- MnRhAs (space group P-62m): r²SCAN density 8.58 g/cm³, cohesive energy 4.36 eV/atom, states at Fermi level 0.54 per eV per atom
- Sr$_{2}$MnOsO$_{6}$ (space group C2/c): r²SCAN density 7.09 g/cm³, energy above competing phases -7 meV/atom, cohesive energy 5.52 eV/atom
- Ni12Fe7O24 (space group C2/m): r2SCAN+U density 5.66 g/cm³, energy above competing phases 23 meV/atom, states at Fermi level 0.20 per eV per atom
- Mo2FeB2 (space group Immm): r²SCAN density 8.64 g/cm³, energy above competing phases 41 meV/atom, cohesive energy 6.07 eV/atom, states at Fermi level 0.40 per eV per atom; vs experimental value: Mo2FeB2 (P4/mbm): density = 8.441 g/cm³
- ordered SrHf$_{0.5}$Zr$_{0.5}$O$_{3}$ (space group Fm-3m): r²SCAN density 6.36 g/cm³, energy above competing phases 44 meV/atom, cohesive energy 6.85 eV/atom
- AgGaI$_{4}$ (space group I-4): r2SCAN+rVV10 density 4.95 g/cm³, energy above competing phases -27 meV/atom, cohesive energy 2.48 eV/atom
- Ti$_{2}$TaC$_{2}$ (space group P6$_{3}$/mmc): r²SCAN density 8.04 g/cm³, cohesive energy 7.28 eV/atom
- EuTcO3 (space group I4/mcm): r²SCAN density 8.06 g/cm³, energy above competing phases 23 meV/atom, cohesive energy 5.81 eV/atom, states at Fermi level 0.33 per eV per atom